| crystal | space group | functional | volume [A^3/atom] |
|---|---|---|---|
| RbSr4Sb2I3 | R-3m | r2SCAN | 41.9 |